orthorhombic PtLuGe (No. 62), r2SCAN-relaxed structure, b < a < c by r2SCAN meta-GGA -> Fermi velocity averaged over the Fermi surface 6.43 ×10⁵ m/s
Ni3Bi2Se2 (C2/m), r2SCAN structure, axes c < b < a by r2SCAN meta-GGA -> Fermi velocity averaged over the Fermi surface 5.98 ×10⁵ m/s